compound; space group; system; functional; result
LaCrGe₃ (101̄0); P6₃/mmc, No. 194; outermost layer Ge, subsurface La; r2SCAN; outward displacement of the outermost Ge atoms relative to the slab centre 0.02 Å
Ba₄P₂O (112); I4/mmm, No. 139; outermost layer half a plane of O, subsurface P; r²SCAN+rVV10; outward displacement of the outermost O atoms relative to the slab centre -0.47 Å
BaMg2Bi2; P-3m1; (10-10) surface, ending in half a plane of Ba over MgBi; r²SCAN+rVV10; outward displacement of the outermost Ba atoms relative to the slab centre -0.19 Å
C12H10Dy2O16; P-1; (100) surface, ending in H over H, HO (out of DyCHO3), O (out of HO), H (out of HO), O, DyCO2 (out of DyCHO3), H and 2 C; r²SCAN+rVV10; outward displacement of the outermost H atoms relative to the slab centre -0.14 Å
Ba3Sc(CO3)F7; Cmcm; (221) surface, ending in F over O; r2SCAN; outward displacement of the outermost F atoms relative to the slab centre 0.01 Å
CoSi₃P₃ (001); P2₁, No. 4; outermost layer P, subsurface SiP; r2SCAN; outward displacement of the outermost P atoms relative to the slab centre -0.04 Å
InAsSe (001); Pnma, No. 62; outermost layer Se, subsurface In; r²SCAN+rVV10; outward displacement of the outermost Se atoms relative to the slab centre 0.01 Å
quartz-type GaPO₄ (011̄2); -; outermost layer O, subsurface O; r2SCAN; outward displacement of the outermost O atoms relative to the slab centre -0.84 Å
Ba₂LuO₄ (101); I4/mmm, No. 139; outermost layer half a plane of O, subsurface Ba; r2SCAN; outward displacement of the outermost O atoms relative to the slab centre -0.23 Å
U₂Co₂Al (201); P4/mbm, No. 127; outermost layer Co, subsurface U; r2SCAN; outward displacement of the outermost Co atoms relative to the slab centre -0.64 Å
BaPd₂Bi₂ (100); P2₁/m, No. 11; outermost layer Bi, subsurface BaPdBi; r²SCAN+rVV10; outward displacement of the outermost Bi atoms relative to the slab centre 0.03 Å
NbP₂ (101̄); C2/m, No. 12; outermost layer P, subsurface P and Nb; r2SCAN; outward displacement of the outermost P atoms relative to the slab centre -0.09 Å